DFT results

crystal & symmetry & theory & result \\
\hline
rhombohedral V2Ru3Ge2 (vanadium ruthenium germanide) & R3m, no. 160 & PET-OMAD-S (machine-learned potential) & C44 76.80 GPa; VRH Poisson's ratio 0.319; longitudinal sound velocity v_l (polycrystalline) 6.064 km/s; transverse acoustic velocity v_T in polycrystalline form 3.125 km/s; Debye temperature from elastic constants 429.8 K \\
tetragonal Pt-Cd compound PtCd4 & I4/m, no. 87 & PET-OMat-S (machine-learned potential) & C44 29.49 GPa; highest zone-center phonon frequency of the computed cell 139.8 cm^-1; VRH Poisson's ratio 0.387; longitudinal sound velocity v_l (polycrystalline) 3.100 km/s; transverse acoustic velocity v_T in polycrystalline form 1.331 km/s; Debye temperature from elastic constants 165.7 K \\